When MgCu2Br4 (P-42m, No. 111) is calculated with r2SCAN+rVV10, the shear modulus is 10 GPa and the Young's modulus is 27 GPa.

We ran DFT (PBE) on BaB2Se6 (Cmce, No. 64) and found that its magnetic moment is 0.0 μB/atom.

We ran BEEF-vdW against the same mixture on Ta3ZrN2 (Pc, No. 7) (compare: mixture) and found that its energy in BEEF-vdW above the mixture of its competing phases is 51 meV per atom.

When AgI (silver iodide) (Fm-3m, No. 225) is calculated with HSE06 hybrid DFT, the theoretical band gap is 1.8 eV. Measurements on AgI (phase not stated) find a band gap of 2.8 eV (direct).